First-principles data

crystal	space group	system	experimental value	theory	remark	result
Hf2GaSb3	P-4m2	-	-	DFT (PBE)	-	N(E) within ~0.4 eV of E_F 0.362 states/eV per atom
IrPt	R-3m	neutral Ir vacancy defect, 32-atom cell, Ir-rich	-	PET-OMat-S (machine-learned potential)	-	defect formation enthalpy ΔH_f 1.06 eV
rock-salt NbC	Fm-3m	O substituting for C, 1 in 16	-	DFT (PBEsol)	-	N(E) within ~0.4 eV of E_F 0.339 states/eV per atom
InGaS3	R3c	-	-	DFT (PBEsol)	-	a-axis lattice constant 6.356 angstrom; c-axis lattice parameter 17.02 angstrom; ρ_calc 4.696 g cm⁻³; mean distance to the closest neighbouring atom 2.415 angstrom; average distance from Ga to its 6 nearest neighbors 2.487 angstrom
TaNbN2	P-6m2	-	-	DFT (PBEsol)	without LO-TO splitting	highest optical phonon frequency at Γ 664 cm⁻¹
ScGe	Cmcm	(001) surface, 11.2 Å film	-	DFT (PBEsol)	-	N(E) within ~0.2 eV of E_F 0.547 states/eV per atom
rhombohedral boron nitride	-	two-dimensional (2D) nanosheet, 3 layers	BN (cubic, F-43m): electron affinity = -0.3 eV	r2SCAN+rVV10	doubtful	electron affinity (EA) 1.06 eV
TlGaTe2	I4/mcm	-	-	SevenNet-l3i5 (machine-learned potential)	-	heat of formation -0.39 eV atom⁻¹
TiSiO4	Cmmm	-	-	SevenNet-0 (machine-learned potential)	without LO-TO splitting	highest optical phonon frequency at Γ 843 cm⁻¹
Hf2TiVO8	C222	-	-	DFT-LDA	-	theoretical electronic band gap 0.00 eV
Ga3Al2As2Sb3	R3m	-	-	PET-MAD-S 1.6 (machine-learned potential)	-	lowest zone-centre optic mode frequency (negative when imaginary) 38.84 cm⁻¹
Sn3SiO8	Cmmm	F substituting for O (next to 1 Si and 2 Sn), 1 in 16	-	DFT (PBE)	doubtful	ΔE_sub 0.01 eV
MoSeTe	P-3m1	sheet, 1 layer	-	HSE06@PBE	doubtful	electron affinity (EA) 3.05 eV
Mo2STe3	P3m1	neutral Te vacancy defect (site 2 of 3), 24-atom cell, from the pure elements	-	DFT (PBEsol)	doubtful: it includes the strain energy of another functional's geometry	defect formation enthalpy ΔH_f 2.88 eV
Li2BiSbO6	R3	-	-	DFT (PBE)	-	ω_max(Γ) of the simulation cell 597.4 cm⁻¹; mixing energy relative to LiBiO3 and LiSbO3 in the R-3 structure 3.315 meV/atom
zinc-blende AlAs	F-43m	neutral As-on-Al antisite, 32-atom cell	-	DFT (PBE)	-	average outward displacement of the defect's nearest neighbors 0.142 angstrom; largest displacement magnitude among host-lattice atoms 0.142 angstrom